{"compound": "amorphous hydrogenated silicon carbonitride (a-SiCN:H) containing 39 at.% hydrogen (Si36N22C28H54 model)", "system": "reaction Si-CH3 + HCl → Si-Cl + CH4 of one molecule with one Si-CH3 bond, at one 1.87 Å bond picked as typical, with the attacked Si bonded to 1 H and 3 C, and the leaving C to 3 H and 1 Si at angles of 105°, 113° and 114° to the bond, at the transition state", "method": "r2SCAN+rVV10", "remark": "the glass is a bond-switching model; the highest of 2 saddles; a higher saddle may lie on the way", "net atomic charge on the attacked Si (Bader) [e]": 2.68, "atoms-in-molecules (AIM) net charge of the leaving carbon [e]": -0.62, "Bader charge of the chlorine from the molecule [e]": -0.74, "Bader charge on the transferred H atom [e]": 0.30}